Calculations on rhombohedral ordered Cd₀.₂Hg₀.₂Zn₀.₆S (R3m) (+1.6% biaxial strain in (0001), no Poisson relaxation) with r²SCAN yield a mean NN distance of 2.405 Å, a minimum first-shell distance around Cd of 2.518 Å and a largest Cd–ligand distance in the first coordination shell of 2.538 Å.